DFT results

DFT (PBE) gives the (001) face of GaAl$_2$ in C2/m, #12 (9.4 Å film) an E$_{vac}$ − E$_F$ of 4.0 eV.
DFT (PBE) predicts that the (100) face of beta-MnO$_2$ in P4$_2$/mnm, #136 (11.1 Å film) (remark: not the ground state; doubtful) has a spin polarization near the Fermi level of 97.71 %.
revPBE gives the (100) surface of YTiGe in P4/nmm (4.0 Å film) an E$_{vac}$ − E$_F$ of 2.4 eV.
DFT (PBEsol) gives Zn$_6$Se$_2$STe$_3$ in P31m, #157 a ρ of 5.445 g/cc, a mean nearest-neighbor separation of 2.438 Å, a lattice parameter a of 7.101 Å, a c-axis length of 6.739 Å, a mean Se–neighbor distance (4 nearest neighbors) of 2.493 Å and a mean S–neighbor distance (4 nearest neighbors) of 2.372 Å.